Calculated properties

LAK with a full core hole on r2SCAN geometries predicts that a hydroxyl's O at interstitial H (charge +1) in amorphous In-Zn oxide (In:Zn = 5:1) (remark: such values missed their lab check; a learned potential made the glass; some sites include a lasting rearrangement of the glass) has a mean shift of the O K-edge absorption onset relative to the same atom in the defect-free structure (28 sites) of 2.06 eV, a lowest value over 28 sites of the oxygen K-edge X-ray absorption onset shift, referenced to the same atom without the defect of 1.29 eV, a ΔE_onset (O K-edge XAS, same atom with defect minus without, max over 28 sites) of 2.49 eV, a standard deviation (1σ) of the O K-edge absorption onset shift over 28 sites of 0.29 eV, a mean shift of the O K-edge absorption onset for the 6 sites coordinated by 2 In and 1 Zn, relative to the same atom in the defect-free structure of 1.97 eV and an edge-onset shift of the O K-edge X-ray absorption, same atom with versus without the defect, mean over 17 sites bonded to 3 In of 2.08 eV.

HSE06 gives the Mg-C pair (Mg_Hf–C_O) in ordered Hf0.5Zr0.5O2 [Pc] (polar orthorhombic phase, Hf and Zr in alternate (001) planes, charge -1, spin 1/2, on the O site with 2 Hf and 1 Zr at a mean 2.11 Å, about C1 symmetry, nucleus: Hf with 6 O at 2.10 to 2.38 Å and 1 C at 2.21 Å, 2.21 Å from the atom with the most spin) (remark: the isotropic part lacks core polarization) a hafnium-177 hyperfine interaction tensor eigenvalue closest to zero of 88.8 MHz, an intermediate-magnitude principal value of the ¹⁷⁷Hf hyperfine tensor of 91.6 MHz and a largest-magnitude principal value of the ¹⁷⁷Hf hyperfine tensor of 115 MHz.

r2SCAN molecular dynamics predicts that the antimony recoil atom in Sb2Te3 (tetradymite structure, PKA bonded to 6 Te, 140-atom supercell at 0 K, r2SCAN+rVV10 lattice, recoil along [-0.38 -0.62 1 0.15], 31° from the nearest bond direction, impact parameter 1.5 Å with the Te atom 2.6 Å ahead) (remark: not checked against measurements; an atom ends near the limit at which its site counts as vacant) has a threshold displacement energy for Frenkel pair formation (not necessarily involving the struck atom) of 7.24 eV.

r2SCAN+rVV10//rev-vdW-DF2 predicts that Al(CH3)2 on the CH3O-modified Al3Ta(110) slab (aluminum termination, initial CH3O surface density 8.6 per nm²) (1.4 nm² surface supercell) (remark: the same calculation in rev-vdW-DF2 missed its lab check on clean surfaces; the surface itself rearranges; the layer rearranges into a higher form than its reference, and a lower one may exist; an adsorbed state may be short-lived; the layer has a lower arrangement that the search missed; it binds differently on the clean surface) has a change in adsorption energy relative to the clean surface (positive = weaker binding) of 0.42 eV.

HSE06 ΔSCF on r2SCAN+rVV10 geometries gives a Si atom (in SiH2; bonded to 2 H, and to 2 O of the surface) of the adsorbed product of the step O-H* + O-SiH2Cl* → (O)2SiH2* + HCl (earlier: SiH2Cl2 binds at O-H and loses Cl as HCl) on Si(100)-(2×1) with every dimer capped by one OH and one H, the OH groups aligned on one side of the row (at a coverage of 0.85/nm²) (remark: not checked against measurements; the surface is metastable, as it has a lower form; the product may have lower forms) a Si 2p3/2 CLS (reference: Si bonded to 2 H and 2 Cl in SiH2Cl2 gas) of -2.46 eV.

r2SCAN on r2SCAN+rVV10 geometries predicts that an O atom (in C3H8AlO2; bonded to C and Al; accepting 2 H bonds from O) of the adsorbed product of the step O-AlMe(OiPr)* + H2O → O-Al(OH)(OiPr)* + CH4 (earlier: AlMe2(OiPr) monomer binds at O-H and loses Me as CH4) on hydroxylated (0001) slab of hexagonal La2O3 (OH coverage: 10.0 nm⁻²) (at a coverage of 0.83/nm²) (remark: one of several forms of this termination; the surface is metastable, as it has a lower form; the product may have lower forms; a little less sure, as it converged slowly) has an O Bader charge (core-hole state, incl. hole charge) of -0.79 e and a number of electrons gained by the adsorbate on core-hole formation from Bader analysis, which overestimates the charge transfer of 0.14.

r2SCAN on r2SCAN+rVV10 geometries gives the reaction Al-O + CH3OH → Al-OCH3 + H-O of one molecule with one Al-O bond in amorphous-phase LaAlO3 (for cleavage of an individual 1.72 Å Al–O bond chosen for a low-lying transition state, target Al bearing 4 O, departing O shared by 1 Al and 2 La at 103° and 143° to that bond) (remark: barely checked against measurements; a learned potential made the glass; other bonds change too; probably about 0.2 eV too low, to judge by coupled cluster on molecules; the search is unsure in glasses with a metal; the attacked bond doesn't fully break; a higher saddle may lie on the way) a saddle-point energy (isolated molecule + pristine glass taken as zero) of 1.16 eV.

r2SCAN+rVV10 on r2SCAN geometries predicts that an additional palladium atom in the amorphous HfO2 matrix (+1 charge state, Fermi level at the middle of the gap, averaged over supercells using the most stable site in each) (remark: not checked against measurements; a learned potential made the glass; the glass settled further in some cells) has a dissolution energy relative to bulk Pd of 1.73 eV and a formation energy with μ_Pd set to the energy of an isolated Pd atom of -2.71 eV.

PBEsol at r2SCAN's lattice predicts that the Ga-C pair (Ga_Al–C_Al) in α-Al2O3 [R-3c] (charge +3, C1 symmetry, local vibrational mode: the 3rd highest of 3, mostly of atoms other than the defect's C) (remark: its lab check passed, but had no case like this) has a harmonic wavenumber ν̃ of 1038 1/cm.

r2SCAN on HSE06 geometries predicts that the vacancy-Zn pair (V_As–Zn_Ga) in zinc blende GaAs (charge +1, spin 1/2, about Cs symmetry, nucleus: As with 4 Ga at 2.45 to 2.46 Å, 6.19 Å from the atom with the most spin) (remark: this charge is never the stable one) has a spin density integrated over the atom's Voronoi cell of 0.013 electrons.

HSE06+D3(BJ)//r2SCAN+rVV10 gives Mo6 cluster adsorbed on the clean (-111) surface of monoclinic ZrO2 (before reaction with the surface) (remark: the same calculation in r2SCAN+rVV10 missed its lab check) a ΔE(upright or heaped − flat-lying) of -0.88 eV.

HSE06 on r2SCAN geometries gives a Ga atom (bonded to 5 O; 3.96 Å from the defect) at an O vacancy with one H 2.8 Å away (charge -1; as H on metal; the missing O was bonded to 3 In; the metals nearest to the vacant site are In at 1.9 Å, In at 2.0 Å, In at 2.5 Å, In at 3.1 Å and In at 3.2 Å) in amorphous phase of In-Ga-Zn-O with 4:2:3 cation stoichiometry (remark: such values missed their lab check; a learned potential made the glass; metals trap two of the electrons, and in HSE06 such forms are almost never as stable as charge +1) a C_Q (e²qQ/h) of ⁷¹Ga of -21.4 MHz.

r2SCAN+rVV10 gives SiHCl3 adsorbed on Si0.5Ge0.5(100), with OH on each dimer's Si and H on its Ge, on alternate sides of the row (coverage 0.82 per nm², intact) (remark: not checked against measurements; one random arrangement of the alloy; at best metastable, as a reacted form is lower in r2SCAN+rVV10) an adsorption energy, defined as E(adsorbate/surface) − E(surface) − E(free adsorbate) of -0.46 eV.

r2SCAN gives an O atom (bonded to 1 In and 3 Zn; 2.94 Å from the defect) at interstitial H (charge -1; as H on metal; nearest metals Ga at 1.7 Å, In at 1.9 Å, Zn at 2.8 Å, Zn at 2.9 Å and Zn at 3.2 Å) in amorphous phase of In-Ga-Zn-O with 1:1:2 cation stoichiometry (remark: such values missed their lab check; a learned potential made the glass; usually not the lowest form at this charge) a C_Q (e²qQ/h) of ¹⁷O of 2.10 MHz and a quadrupole asymmetry parameter η of 0.52.

r2SCAN+rVV10 gives the reaction Si-C + HCl → Si-Cl + H-C of one molecule with one Si-C bond in hydrogenated amorphous silicon carbide (SiC:H) with 42% H (modelled as Si40C44H60) (at one 1.92 Å bond picked as typical, with the attacked Si bonded to 4 C, and the leaving C to 2 H and 2 Si at angles of 103°, 109° and 120° to the bond) (remark: this method missed its lab check on reaction energies; the glass is a bond-switching model) a Δ_rG at 25 °C and gas partial pressures of 1 bar each of 2.33 eV, a Δ_rG at 400 °C and gas partial pressures of 1 bar each of 2.95 eV and a Δ_rG at 900 °C and gas partial pressures of 1 bar each of 3.76 eV.

HSE06 on r2SCAN geometries gives an additional zirconium atom in the amorphous Si3N4 matrix (+1 charge state, Fermi level at the middle of the gap, averaged over supercells using the most stable site in each) (remark: not checked against measurements; a learned potential made the glass; the guest binds to a flaw of the glass in some cells; an electronic state is unsure) a formation energy with μ_Zr set to the energy of an isolated Zr atom of -5.72 eV.

r2SCAN+rVV10 gives OH adsorbed on low-cristobalite SiO2(101) with a surface NH2 density of 4.9 nm⁻² (molecular adsorption, coverage 0.61 nm⁻²) (remark: not checked against measurements; the surface is metastable, as it has a lower form; at best metastable, as a reacted form is lower in r2SCAN+rVV10) an adsorption energy, defined as E(adsorbate/surface) − E(surface) − E(free adsorbate) of -0.68 eV.

optB88-vdW//rev-vdW-DF2 predicts that the reaction Si2H6* → 2 SiH3* on Ni-terminated δ-Ni2Si(100) (axes b < a < c) precovered with 5.7 Cl per nm² (1.05 nm² cell) (remark: the same calculation in rev-vdW-DF2 missed its lab check on clean surfaces' barriers; a lower path, on which other bonds change too, may exist) has a reverse reaction barrier with respect to separately adsorbed products of 2.28 eV and an E_TS − E(gas-phase reactant) of -0.28 eV.

CCSD(T)//ωB97X-D3(BJ) gives the gas-phase protolysis TiCp(OH)Cl2 + H2O → TiCp(OH)2Cl + HCl (remark: the same calculation in ωB97M-V missed its lab check on transition metals' reaction enthalpies) a ΔH of reaction at 298 K of 32.4 kJ/mol.

r2SCAN+rVV10 gives the N_O defect at a head-to-tail 90° (101) domain wall in tetragonal PbTiO3 (defect coordinates (0, 0.5, 0.5) referred to the nonpolar parent cell, charge q = -1, wall coverage of one defect per 89 Å²) (remark: not checked against measurements; the periodic cell distorts the wall's potential step; uncorrected for its images' field, which can attract the wall) a defect–domain-wall binding energy (positive = attractive) of 0.120 eV and a magnitude of ΔE between the domains on either side of the wall of 0.045 eV.

PBEsol gives wurtzite-structure GaN containing 4.17 at.% beryllium and 4.17 at.% germanium relative to total cations (zero stress, one Ga44Be2Ge2N48 special quasirandom structure (SQS), single-domain) (remark: not checked against measurements) an elastic constant C11 of 346 GPa, an elastic constant C12 of 126 GPa, an elastic constant C13 of 91 GPa, an elastic constant C33 of 382 GPa and an elastic constant C44 of 93 GPa.

harmonic transition-state theory on RPBE//rev-vdW-DF2 predicts that the reaction Mo(PhMe)2* → Mo(PhMe)* + PhMe* on Mo(110) precovered with 9.1 H per nm² (1.75 nm² surface supercell) (remark: the path may rise further; any barrier to entering the layer is left out; only an estimate, as no saddle converged; may be too fast, as any rise to the separated fragments isn't counted) has a log10 of the reactive sticking probability at 300 °C, assuming no blocking by the layer of -15.0.

ωB97M-V/SMD//B3LYP-D4 predicts that wet-etch cleavage of the Si-C bond of Si(OH)3-C6H5 by HF2⁻ in water (cluster stand-in for an as-deposited or plasma-exposed low-k film) (microsolvated by 3 extra waters, 1 mol/L etchant, associative route) (remark: this method missed its lab check) has a largest free energy barrier at 25 °C measured from the reactants or any preceding minimum of 116.2 kJ/mol, a base-10 logarithm of the per-bond Eyring rate in s⁻¹ at 25 °C and an etchant concentration of 1 mol L⁻¹ of -7.6 and a log_10 of the per-bond second-order Eyring rate constant (M⁻¹ s⁻¹) at 25 °C in the dilute limit of -7.6.

HISS predicts that O at an interstitial site in amorphous In-Zn oxide (In:Zn = 2:1 at. ratio) (site hosting a peroxide (O–O) dimer at q = 0, O neighbours In at 2.21, 2.27, 2.27 Å and O neighbours In at 2.09, 2.36, 2.64 Å) (remark: a learned potential made the glass; not checked against measurements, and a related check on crystals missed; a single hole may be bound too weakly; one site in one model; includes a lasting rearrangement of the glass) has a (−1/−2) defect level above the top of the valence band of 1.09 eV.